Q: What does PBE give for a neutral Ti-on-Pt antisite in B19 TiPt (space group Pmma) (32-atom cell)?
A: The mean density of states in a window of roughly ±0.4 eV centred on E$_F$ is 1.050 states/eV per atom.

Task: estimate the PBEsol result for Sn on the In site (next to 1 As and 3 P) in In$_2$GaAsP$_2$ (space group Cc) (25% Sn).
Answer: calculated energy gap between occupied and unoccupied states 0.000 eV

Q: What does GW (G₀W₀@PBE) give for KNaGa$_2$Te$_4$ (space group I422)?
A: The calculated energy band gap is 1.1 eV.

Task: estimate the MACE-MPA-0 (machine-learned potential) result for a neutral interstitial O atom in ordered Sn$_{0.1}$Ge$_{0.6}$Si$_{0.3}$ (space group R3m) (30-atom cell, from the pure elements).
Answer: defect formation energy -2.3 eV

Task: estimate the PBE result for MgZn3Si4N8 (space group P1).
Answer: density 4.341 g/cc, mean nearest-neighbor separation 1.830 Å, unit-cell parameter a 5.064 Å, b 5.288 Å, c lattice constant 6.354 Å and average distance from Zn to its 4 nearest neighbors 2.072 Å

Q: What does PBEsol give for zinc-blende TlBi (110) (4.8 Å film)?
A: The valence band maximum below the vacuum level is 4.3 eV.

Task: estimate the PBEsol result for CrSb$_2$ (010) (space group Pnnm) (13.8 Å film) (remark: not the ground state).
Answer: calculated energy band gap 0.0 eV
In experiments on bulk CrSb2 (marcasite/loellingite type, Pnnm), the band gap is 0.14 eV (200 to 260 K, thermal gap, from slope Eg/2kT, resistivity vs temperature).

Task: estimate the PBE result for Ta12Ga3Ge (space group Fm-3).
Answer: heat of formation -0.1 eV atom⁻¹

Task: estimate the PET-OMAD-S (machine-learned potential) result for GeSi$_5$ (100) (space group Imm2) (3.9 Å film, hydrogen-capped).
Answer: γ (relative to bulk and molecular H$_2$) 0.163 J/m^2

Q: What does PBEsol give for ThSiO$_4$ (110) (space group I4$_1$/amd) (10.1 Å film)?
A: The EA is 2.8 eV.

Task: estimate the BLYP result for a neutral Pd vacancy (site 2 of 3) in Y3Pd4 (space group R-3) (28-atom cell).
Answer: mean density of states in a window of roughly ±0.4 eV centred on E$_F$ 0.584 states/eV per atom

Q: What does BLYP give for N substituting for O (site 1 of 5) in TaNbO5 (space group Pmc21) (5% N)?
A: The total spin moment m$_s$ of the cell is 1.008 μB and the maximum local spin moment is 0.508 μB.